Simulation summary

When La₃RuZn₂ (P4/mmm) (ε_biax = -1.6% in the (001) plane) is calculated with LDA, the calculated E_gap is 0.00 eV. When NaLiSe (P4₂/mmc) is calculated with RS-DDH, the calculated E_gap is 4.08 eV.